The reaction Si-H + H2S → Si-SH + H2 of one molecule with one Si-H bond in hydrogenated amorphous silicon carbide (SiC:H) with 42% H (modelled as Si40C44H60) (at one 1.49 Å bond picked as typical, with the attacked Si bonded to 2 H and 2 C, and the leaving H to 1 Si) was studied in r2SCAN+rVV10 (remark: the glass is a bond-switching model), where its ZPE correction to the energy of the reactant complex (relative to the isolated molecule and pristine glass) equals 0.08 eV, its zero-point energy (ZPE) contribution to the transition state energy, referenced to the isolated molecule and the empty glass equals -0.02 eV and its change in zero-point energy on reaction, from the free gas and the empty glass to the reacted glass and the free by-product equals -0.10 eV.